According to r2SCAN+rVV10, amorphous (La₂O₃)₀.₄₃(Ga₂O₃)₀.₃₇(Nb₂O₅)₀.₂ (remark: a learned potential made the glass) has a Cahill-Pohl lower limit to the thermal conductivity at 300 K of 0.81 W/(m·K), a Cahill-Pohl minimum thermal conductivity at high temperature of 0.89 W/(m·K), a longitudinal sound velocity of 4.75 km/s and a transverse speed of sound of 2.35 km/s.